Calculated properties

Calculations on SrHf4As6O24 (#148) (calculated at 300 K) with r2SCAN meta-GGA yield a median free path (heat carriers) of 4.3 nm, a median speed (heat carriers) of 1.9 km/s and a median lifetime (heat carriers) of 2.3 ps.
With r2SCAN with spin–orbit coupling, we obtain for Fe5MnV6 (#71) an orbital moments (spins along a, Mn) of 0.012 μB and an orbital moments (spins along b, Mn) of 0.012 μB.